DFT results

When DyCr2Ge2 [I4/mmm] is calculated with DFT-r2SCAN, the principal component of the electric field gradient at the chromium site is 1.87 ×10²¹ V/m², the η$_Q$(Cr) is 0.00, the unsigned quadrupole coupling constant (QCC) of Cr is 6.77 MHz, the highest-frequency Cr NQR line is 3.38 MHz, the principal component of the electric field gradient at the germanium site is 7.61 ×10²¹ V/m² and the η$_Q$(Ge) is 0.00.

When CsCu$_4$Se$_3$ [P4/mmm] is calculated with DFT-r2SCAN, the principal component of the electric field gradient at the cesium site is -6.46 ×10²¹ V/m², the η$_Q$(Cs) is 0.00, the unsigned quadrupole coupling constant (QCC) of Cs is 0.536 MHz, the highest-frequency Cs NQR line is 0.115 MHz, the principal component of the electric field gradient at the copper site is -3.61 ×10²¹ V/m² and the η$_Q$(Cu) is 0.22.